With LAK on r2SCAN geometries, we obtain for an O atom (bonded to 2 In, 1 Ga and 1 Zn; 2.92 Å from the defect) at an O vacancy holding one H (charge -1; as H on metal; the missing O was bonded to 1 In, 1 Ga and 1 Zn; nearest metals Zn at 2.0 Å, In at 2.1 Å, Ga at 2.2 Å, Ga at 2.6 Å and Ga at 2.9 Å) in a-InGaZnO4 (remark: such values missed their lab check; a learned potential made the glass; it may ionize in a larger cell; metals trap two of the electrons, and in HSE06 such forms are almost never as stable as charge +1) a ¹⁷O QCC (C_Q) of -1.55 MHz.